Relaxed structures from a DFT study of the gas-phase abstraction Ru(C2H5)Cp(CO)2 + O → Ru(C2H4)Cp(CO)2 + OH

They can include metastable forms and fragments. Learned potentials proposed many of the starting structures.

The products' complex (9 C, 10 H, 3 O and 1 Ru atoms, triplet), relaxed in ωB97X-D3(BJ):
23
pbc="F F F"
Ru 0.579 0.309 0.271
C 0.502 1.562 -1.576
H 0.77 0.984 -2.466
H -0.512 1.965 -1.525
C 1.49 2.079 -0.735
H -1.042 1.626 1.759
H 1.244 2.904 -0.063
H 2.55 1.93 -0.965
C -0.942 -1.097 1.289
H -0.773 -1.055 2.365
C -2.184 -0.715 0.633
H -2.941 -0.056 1.059
C -2.211 -1.277 -0.66
H -2.992 -1.117 -1.404
C -1.046 -2.013 -0.843
H -0.746 -2.551 -1.744
C -0.234 -1.907 0.378
H 0.565 -2.6 0.644
C 1.867 -0.766 -0.606
O 2.664 -1.363 -1.174
C 1.704 0.572 1.811
O 2.392 0.832 2.684
O -0.704 1.755 0.868

The reactants' complex (9 C, 10 H, 3 O and 1 Ru atoms, triplet), relaxed in ωB97X-D3(BJ):
23
pbc="F F F"
Ru -0.06 0.594 0.3
C 1.716 -0.305 -0.477
H 2.529 0.436 -0.528
H 2.035 -1.053 0.267
C 1.556 -0.955 -1.85
H 2.499 -1.432 -2.172
H 0.778 -1.734 -1.861
H 1.286 -0.219 -2.624
C -1.813 0.12 1.677
H -2.099 0.791 2.486
C -2.29 0.178 0.345
H -3.001 0.906 -0.041
C -1.633 -0.851 -0.412
H -1.8 -1.085 -1.462
C -0.77 -1.553 0.477
H -0.12 -2.385 0.21
C -0.847 -0.942 1.758
H -0.308 -1.256 2.651
C 0.103 1.777 -1.156
O 0.192 2.476 -2.055
C 1.151 1.57 1.381
O 1.906 2.114 2.04
O -1.008 2.81 1.043
